First-principles data

Q: What does DFT (PBEsol) give for bismuth cobaltite [R3c, #161]?
A: The volume is 10.9 Å3/atom.